Calculated properties

HSE06 run on As2BaCuSr in No. 36, shear strain of +4.5% between the [001] and [010] directions finished: calculated band gap = 0.00 eV
HSE03 run on PdNiAuIn in Pmmm, -3% biaxial strain in the (001) plane finished: calculated band gap = 0.00 eV
HSE03 run on CuMgRhY in No. 216 finished: calculated band gap = 0.00 eV
TASK run on Ba2O3Zn in No. 71 finished: calculated band gap = 1.88 eV
LDA run on HfSe4Sn in No. 8 finished: calculated band gap = 0.37 eV
evGW@r²SCAN run on ordered Ge0.25Si0.75 in No. 63, -0.75% (001) biaxial strain finished: calculated band gap = 1.03 eV
r²SCANh run on half-Heusler NbRhSn, +1.5% uniaxial deformation along [111] finished: calculated band gap = 1.35 eV
LDA run on MoSbSi in No. 129 finished: calculated band gap = 0.00 eV